First-principles data

Crystal, Space group, Case, Functional, Remark, Isotropic HFCC of ²⁹Si [MHz], Silicon-29 dipolar hyperfine coupling constant (A∥ − A_iso)/2 [MHz]
diamond cubic silicon, "Fd-3m, no. 227", "In at a substitutional site next to Fe in an interstitial position, charge 0, spin 3/2, about C2v symmetry, nucleus: Si with 4 Si at 2.35 to 2.36 Å, 4.57 Å from the atom with the most spin, mean of 2 alike", r2SCAN on HSE06 geometries, the isotropic part lacks core polarization, -3.92, -0.36